| Formula | Space group | Method | Computed band-gap energy [eV] |
|---|---|---|---|
| CsNa2SbO4 | I-42m | HSE | 4.26 |
| BaCo3V2O8(OH)2 | R-3m | HSE | 3.82 |